Computed values

Task: estimate the r²SCAN on HSE06 geometries result for an interstitial H atom neighboring an interstitial H atom (H_i–H_i) in HfO2 (hafnium(IV) oxide) (Pca21, orthorhombic) (charge +1, spin 1/2, about C1 symmetry, nucleus: Hf with 7 O at 2.13 to 2.21 Å and 1 H at 2.45 Å, 2.59 Å from the atom with the most spin) (remark: hardly checked against measurements for such a metal; this charge is never the stable one; the electron may be partly the host's own; the orbital term is left out, and may be large; the isotropic part lacks core polarization).
Answer: ¹⁷⁷Hf Fermi contact hyperfine interaction -5.22 MHz and dipolar ¹⁷⁷Hf hyperfine coupling constant T (A∥ = a_iso + 2T) 9.42 MHz